Computed values

| Crystal | Space group | System | Theory | Remark | Result |
|---|---|---|---|---|---|
| rhombohedral Li<sub>2</sub>TaSbO<sub>6</sub> | R3, #146 | biaxial ε<sub>∥</sub> = +2.4%, (11-20) plane | PBEsol | doubtful | average electron effective mass 0.66 mₑ |
| B3 magnesium selenide | - | - | PBEsol | - | volume 26.2 A^3/atom |
| trigonal KFeSe<sub>2</sub>O<sub>8</sub> | P321, #150 | - | PBE+U | - | volume 16.6 A^3/atom |
| Ca2MnNbO6 | P4/mmm | - | CHGNet 0.3.0 (machine-learned potential) | - | volume 12.7 A^3/atom |
| Ag2CuSn | P-6m2 | at 4 GPa | r²SCAN | - | volume 17.3 A^3/atom |
| cubic TiNiSi | F-43m, #216 | - | SevenNet-0+D3(BJ) (machine-learned potential) | - | enthalpy of formation -0.74 eV/atom |
| tetragonal Ba<sub>3</sub>Pb<sub>2</sub> | P4<sub>3</sub>2<sub>1</sub>2, #96 | - | PET-OMAD-S (machine-learned potential) | - | enthalpy of formation -0.58 eV/atom |
| Co2RuSi6 | P-3m1 | - | PBEsol | - | average DOS within approximately ±0.2 eV of the Fermi level 0.351 states/eV per atom |